DFT results

r2SCAN+rVV10 gives the reaction SiH3* → SiH2* + H* (decomposition of an adsorbed fragment; the group's H moves to a surface Ga atom that is three or more bonds from its site, and its Si atom bonds to a surface N atom that is two bonds from its site) at two bonded surface atoms (Ga-H and N-SiH3) on otherwise bare GaN(10-10) (1.32 nm² slab cell) a d_H-Ga (new bond, final state) of 1.55 Å and a d_Si-N (new bond, final state) of 1.82 Å.